Within r2SCAN+rVV10, HfVSe4 (hafnium vanadium selenide) [P2/m] is found to have a single-layer total magnetization of 1.17 μB per formula unit, a layer thickness between outermost atomic planes of 3.19 angstrom, a layer strain upon isolation from the bulk of 0.0 %, a repeat distance per layer in the bulk of 6.34 angstrom and a distance of closest approach between atoms of different layers of 3.74 angstrom.